Ba3MgSi8(10-11) (space group No. 155)
functional: r2SCAN meta-GGA
E_surf: 0.67 J m-2

AgFeV2O7 (space group No. 2)
functional: HSE06, on the structure from r2SCAN+U, of the electrons alone, at long wavelengths
refraction index: 2.163
birefringence Δn: 0.082

BaZnOTe (space group P63mc)
functional: r2SCAN meta-GGA
largest eigenvalue of κ_lat (r2SCAN, phonon BTE, T = 300 K): 5.35 W m⁻¹ K⁻¹

Sm6OsO12 (space group No. 148)
functional: r2SCAN meta-GGA
remark: 4f levels left out
calculated energy band gap: 0.29 eV

Ca2Au6Si (space group Fm-3m)
functional: r2SCAN meta-GGA
volume per atom: 20.4 Å^3/atom

Zr3In (space group No. 221), gap: HSE06
functional: r2SCAN+rVV10, with independent particles
thickness giving an optical density (OD) of 3 at a wavelength of 193 nm: 57 nm
film refractive index at 193 nm: 2.03
k_film(193 nm): 1.85

CsLaSe2 (space group No. 166)
functional: r2SCAN meta-GGA
magnetization M: 0.00 μB per atom

ZrSnO4 (space group No. 65)
functional: Boltzmann equation in r2SCAN
off-diagonal fraction κ_OD/κ_L at 300 K (BTE, r2SCAN): 1.23 %
ratio of largest to smallest principal lattice thermal conductivity at 300 K from the phonon Boltzmann equation at the r²SCAN level: 1.62
smallest eigenvalue of the κ_L tensor at 300 K (r2SCAN-BTE): 24.24 W m⁻¹ K⁻¹
mean relative phonon linewidth at 300 K (BTE, r2SCAN): 1.27 %
lattice thermal conductivity (κ_xx + κ_yy + κ_zz)/3 at 300 K in r2SCAN: 29.76 W m⁻¹ K⁻¹